DFT results

crystal & space group & method & bulk modulus [GPa] & experiment \\
\hline
tetragonal BaAg$_2$Si$_2$ & I4/mmm, no. 139 & r²SCAN & 70 & - \\
trigonal TiMoS$_2$Te$_2$ & P3m1, no. 156 & rVV10 & 42 & - \\
orthorhombic HfTaV & Imma, no. 74 & PET-MAD-S 1.6 (machine-learned potential) & 131 & - \\
monoclinic Y$_6$Ge$_2$Te$_3$Se & C2, no. 5 & SevenNet-l3i5 (machine-learned potential) & 57 & - \\
monoclinic Mn$_2$ReFeB$_4$ & Pm, no. 6 & GGA-PBEsol & 300 & - \\
trigonal RbKZrF$_6$ & P312, no. 149 & PET-MAD-S 1.6 (machine-learned potential) & 18 & - \\
Ge3C & P-3m1 & PET-OMat-S (machine-learned potential) & 69 & - \\
CuZn2AlS4 & I-42m & GGA-PBEsol & 84 & - \\
Ca3AlO & Pm-3m & r²SCAN & 55 & - \\
tetragonal HfNb$_3$P$_2$ & I4mm, no. 107 & PET-OMAD-S (machine-learned potential) & 182 & - \\
tetragonal IrTaO$_4$ & I4$_1$md, no. 109 & GGA-PBEsol & 267 & - \\
trigonal NaGaS$_2$ & P$\bar{3}$m1, no. 164 & PET-OMat-S (machine-learned potential) & 53 & - \\
triclinic AgCuCdGeSe$_3$S & P1, no. 1 & PET-OMAD-S+D3(BJ) (machine-learned potential) & 66 & - \\
trigonal Ba$_2$CaBi$_2$ & P$\bar{3}$m1, no. 164 & GGA-PBEsol & 27 & - \\
Mg3Hf2ZrIr3In3 & Imm2 & MACE-MPA-0+D3(BJ) (machine-learned potential) & 163 & - \\
YCuTl5 & P4/mmm & GGA-PBEsol & 56 & - \\
hexagonal Ti$_4$C$_2$GeZn & P$\bar{6}$m2, no. 187 & GGA-PBEsol & 148 & - \\
tetragonal TiRhAl$_5$ & P4/mmm, no. 123 & PET-OMat-S (machine-learned potential) & 116 & - \\
monoclinic PdGa$_2$S$_4$ & C2/m, no. 12 & rVV10 & 44 & - \\
Ti3Au2NiInAl2 & Amm2 & GGA-PBEsol & 141 & - \\
orthorhombic Ti$_6$W$_3$NiPd$_2$ & Immm, no. 71 & SevenNet-l3i5 (machine-learned potential) & 185 & - \\
cubic Na$_2$AuBr & Fm$\bar{3}$m, no. 225 & vdW-DF3-opt2 & 24 & - \\
orthorhombic Cs$_4$Mg$_2$SnSi & Amm2, no. 38 & LC-ωPBE+SOC & 14 & - \\
cubic ScMoCr$_4$ & F$\bar{4}$3m, no. 216 & HISS & 248 & - \\
tetragonal Cd$_3$ZnTe$_4$ & P$\bar{4}$m2, no. 115 & PET-OMAD-S (machine-learned potential) & 42 & - \\
hcp Ir & P63/mmc & GGA-PBEsol & 387 & Ir (phase not stated): bulk modulus = 355 GPa (measurement temperature between 1 and 300 K) \\
wolframite-type ScNbO$_4$ & - & r²SCAN & 180 & - \\
rhombohedral Sr$_2$AuO$_2$Br & R$\bar{3}$m, no. 166 & MACE-MPA-0 (machine-learned potential) & 43 & - \\
Sc6Bi4SeS & C2/m & GGA-PBEsol & 73 & - \\
trigonal Ti$_3$SSe$_3$Te$_2$ & P3m1, no. 156 & rVV10 & 36 & - \\
trigonal Li$_5$Zn$_4$ & P$\bar{3}$m1, no. 164 & MACE-MPA-0 (machine-learned potential) & 37 & - \\
HfNb3Ti2N6 & P3m1 & PET-OMAD-S (machine-learned potential) & 270 & - \\